DFT results

CH₃C* dissociation into CH₃* and C* on W(110) by r²SCAN+rVV10//rev-vdW-DF2 (remark: the same calculation in rev-vdW-DF2 missed its lab check) → forward activation barrier from the adsorbed reactant 1.80 eV
a-HfO₂ (6.7 OH/nm²), acetic acid adsorbed, 1.19 nm² surface unit cell by rev-vdW-DF2//r²SCAN+rVV10 (remark: not checked against measurements; one patch of a glass that a learned potential made) → adsorption energy for molecular (undissociated) adsorption, negative if favorable -1.14 eV